First-principles data

AlSi3P in Cc, no. 9 by r²SCANh → computed direct band gap 1.86 eV, density 2.31 g/cc, formation energy ΔE_cp relative to the most competing phases 220 meV/atom
CaCrO3 in Pnma by r²SCAN+U → computed direct band gap 0.71 eV
BaYb4O5 in C2/m, no. 12 by HSE06 → computed direct band gap 0.55 eV
RbVF3 in R-3m, no. 166 by r²SCAN+U → computed direct band gap 2.91 eV